DFT results

[DFT (PBEsol)] FeMnTiV (P4mm) (remark: without LO-TO splitting): highest phonon wavenumber at q = 0 (without LO–TO splitting) = 391 cm^-1
[DFT (PBEsol)] CoCu (P-6m2) (remark: without LO-TO splitting): highest phonon wavenumber at q = 0 (without LO–TO splitting) = 279 cm^-1
[PET-OMAD-S (machine-learned potential)] Ta2NbC3 (C2/m) (remark: without LO-TO splitting): highest phonon wavenumber at q = 0 (without LO–TO splitting) = 691 cm^-1
[PET-OMat-S (machine-learned potential)] Mo2Ta2W (Fmmm) (remark: without LO-TO splitting): highest phonon wavenumber at q = 0 (without LO–TO splitting) = 231 cm^-1
[revPBE] OSZn2 (P4/mmm) (remark: without LO-TO splitting): highest phonon wavenumber at q = 0 (without LO–TO splitting) = 365 cm^-1
[PBE+D3(BJ)] In2SSe (C2/m) (remark: without LO-TO splitting): highest phonon wavenumber at q = 0 (without LO–TO splitting) = 265 cm^-1
[MACE-MPA-0+D3(BJ) (machine-learned potential)] In2SeTe (P6_3mc) (remark: without LO-TO splitting): highest phonon wavenumber at q = 0 (without LO–TO splitting) = 205 cm^-1
[PET-MAD-S 1.6 (machine-learned potential)] PdPtTe2 (R3m) (remark: without LO-TO splitting): highest phonon wavenumber at q = 0 (without LO–TO splitting) = 191 cm^-1
[PET-OMat-S+D3(BJ) (machine-learned potential)] CdI4Mg (C2/m) (remark: without LO-TO splitting): highest phonon wavenumber at q = 0 (without LO–TO splitting) = 231 cm^-1
[DFT (PBEsol)] CNbTi (P3m1) (remark: without LO-TO splitting): highest phonon wavenumber at q = 0 (without LO–TO splitting) = 633 cm^-1
[PET-OMAD-S+D3(BJ) (machine-learned potential)] TiSi3C4 (P3m1) (remark: without LO-TO splitting): highest phonon wavenumber at q = 0 (without LO–TO splitting) = 873 cm^-1
[MACE-MPA-0 (machine-learned potential)] Al3NiPt (P3m1) (remark: without LO-TO splitting): highest phonon wavenumber at q = 0 (without LO–TO splitting) = 356 cm^-1
[PET-OMat-S (machine-learned potential)] CdNiSe2 (R3m) (remark: without LO-TO splitting): highest phonon wavenumber at q = 0 (without LO–TO splitting) = 226 cm^-1
[MACE-MPA-0 (machine-learned potential)] HfO7SiY2 (Cm) (remark: without LO-TO splitting): highest phonon wavenumber at q = 0 (without LO–TO splitting) = 903 cm^-1
[AM05] Cu2InSb (P-6m2) (remark: without LO-TO splitting): highest phonon wavenumber at q = 0 (without LO–TO splitting) = 245 cm^-1
[PET-MAD-S 1.6 (machine-learned potential)] CdHgZn2S4 (Cm) (remark: without LO-TO splitting): highest phonon wavenumber at q = 0 (without LO–TO splitting) = 327 cm^-1
[DFT (PBEsol)] LuN2Ti (P4/mmm) (remark: without LO-TO splitting): highest phonon wavenumber at q = 0 (without LO–TO splitting) = 612 cm^-1
[MACE-MPA-0 (machine-learned potential)] Co2CuNi2 (R-3m) (remark: without LO-TO splitting): highest phonon wavenumber at q = 0 (without LO–TO splitting) = 270 cm^-1
[SevenNet-0 (machine-learned potential)] MoN2W (P3m1) (remark: without LO-TO splitting): highest phonon wavenumber at q = 0 (without LO–TO splitting) = 672 cm^-1
[MACE-MPA-0 (machine-learned potential)] GeSi3TaTi (C2) (remark: without LO-TO splitting): highest phonon wavenumber at q = 0 (without LO–TO splitting) = 365 cm^-1
[PET-MAD-S 1.6 (machine-learned potential)] YSc4N5 (I4/m) (remark: without LO-TO splitting): highest phonon wavenumber at q = 0 (without LO–TO splitting) = 567 cm^-1
[PET-OMAD-S (machine-learned potential)] AgCl2Na (P4/mmm) (remark: without LO-TO splitting): highest phonon wavenumber at q = 0 (without LO–TO splitting) = 216 cm^-1
[PET-MAD-S 1.6 (machine-learned potential)] GeSiTi2 (P2_1/m) (remark: without LO-TO splitting): highest phonon wavenumber at q = 0 (without LO–TO splitting) = 439 cm^-1
[SevenNet-0 (machine-learned potential)] AlCuInMn (P4mm) (remark: without LO-TO splitting): highest phonon wavenumber at q = 0 (without LO–TO splitting) = 299 cm^-1